Computed values

According to HSE06@PBE, Na2O (Fm-3m) (+0.8% biaxial strain in the (110) plane) has a calculated smallest direct gap of 3.446 eV.

According to DFT (LDA), PbTi2SiO8 (P3m1) has a calculated smallest direct gap of 2.161 eV.